{"compound": "orthorhombic YAlO₃", "method": "HSE06+D3", "E_form [eV per atom]": -3.6, "measured": "formation enthalpy = -1813.4 kJ/mol (perovskite, 298 K)"}
{"compound": "cubic CsPbCl₃", "method": "vdW-DF2", "lattice parameter along the a axis [Å]": 5.796, "measured": "a = 5.605 Å (perovskite, high-temperature form, above 47 C)"}
{"compound": "B4C", "space_group": "Cm", "method": "GGA-PBEsol", "V/N [Å3/atom]": 7}
{"compound": "tetragonal EuVO₄", "space_group": "I4₁/amd", "system": "on the r2SCAN structure", "method": "PBE0", "calculated minimum direct band gap [eV]": 4.25}